First-principles data

Within DFT-r2SCAN, Sr4ScHO5 (R-3m) is found to have a net spin moment of 0.00 μB per atom.

Pa2GaAs (Cmcm) was studied in DFT-r2SCAN (remark: the magnetic order is undecided), where its net spin moment equals 0.00 μB per atom.

Within DFT-HSE06, Rb2UO4 (I4/mmm) is found to have a net spin moment of 0.00 μB per atom.

AuSnF3 (P21) was studied in r2SCAN+rVV10, where its net spin moment equals 0.00 μB per atom.

InW2N5 (Cccm) was studied in DFT-r2SCAN, where its net spin moment equals 0.00 μB per atom.

Cr2ZnGe (Pmmn) was studied in DFT-r2SCAN, where its net spin moment equals 0.00 μB per atom.

Within r2SCAN+U, Sr2FeSi2O7 (P-421m) is found to have a net spin moment of 0.00 μB per atom.

ZrNbSi2 (Amm2) was studied in DFT-r2SCAN, where its net spin moment equals 0.00 μB per atom.

CuMgCrTe3 (P3m1) was studied in r2SCAN+rVV10 (remark: the magnetic order is undecided), where its net spin moment equals 0.51 μB per atom.

Within DFT-r2SCAN, Hf2MoC3 (P-3m1) is found to have a net spin moment of 0.00 μB per atom.

Within DFT-r2SCAN, La3ScO6 (R-3) is found to have a net spin moment of 0.00 μB per atom.

CuMoS2 (P21/c) was studied in r2SCAN+rVV10, where its net spin moment equals 0.00 μB per atom.

SiO (P2221) was studied in DFT-r2SCAN, where its net spin moment equals 0.00 μB per atom.

Within DFT-r2SCAN, In2TaO5 (P-1) is found to have a net spin moment of 0.00 μB per atom.

Fe9F31 (Amm2) was studied in r2SCAN+U, where its net spin moment equals 0.00 μB per atom.

Au6AlP3 (P-4m2) was studied in r2SCAN+rVV10, where its net spin moment equals 0.00 μB per atom.

CuTiTeO5 (P-1) was studied in r2SCAN+rVV10, where its net spin moment equals 0.00 μB per atom.

NaCl-type MnN was studied in DFT-r2SCAN, where its net spin moment equals 0.00 μB per atom.

BiCrGeO5 (C2/c) was studied in r2SCAN+U+rVV10, where its net spin moment equals 0.00 μB per atom.

Sc2V3Sb4 (I4/mmm) was studied in r2SCAN+rVV10, where its net spin moment equals 0.00 μB per atom.

2H-CuInO2 (P63/mmc) was studied in r2SCAN+U+rVV10, where its net spin moment equals 0.00 μB per atom.

Within DFT-r2SCAN, Nb2Se3 (P21/m) is found to have a net spin moment of 0.00 μB per atom.

Within r2SCAN+rVV10, YNbPd2Se5 (Amm2) is found to have a net spin moment of 0.00 μB per atom.

Within DFT-r2SCAN, MoAl4C3 (P-1) (remark: the magnetic order is undecided) is found to have a net spin moment of 0.02 μB per atom.